Formula & System & Theory & Remark & Substitution energy [eV] \\
\hline
Cr3Si-type trimolybdenum silicide & Si-site As, 1 in 8 & LAK & doubtful: it includes the strain energy of another functional's geometry & 1.05 \\